First-principles data

compound; case; functional; remark; electronic reaction energy [eV]; reaction free energy with each gas at 1 bar (200 °C) [eV]; reaction free energy with each gas at 1 bar (300 °C) [eV]; reaction free energy with each gas at 1 bar (400 °C) [eV]
reaction MoHCp(CO)3(g) + 3/4 chd(g) → Mo(s) + 3/4 C6H6(g) + CpH(g) + 3/8 CH2CHCCH(g) + 3/2 CO2(g); chd: 1,3-cyclohexadiene; r2SCAN+rVV10//rev-vdW-DF2; this method missed its lab check, putting depositions too far uphill; 0.11; -1.03; -1.27; -1.51
reaction TaCp(CO)4(g) + 9/2 [Al(CH3)2Cl]2(g) + 5 H2(g) → Al3Ta(s) + 6 Al(CH3)3(g) + CpH(g) + 4 CO(g) + 9 HCl(g); -; RPBE//rev-vdW-DF2; this method missed its lab check, putting depositions too far uphill; 16.71; 9.00; 7.50; 6.03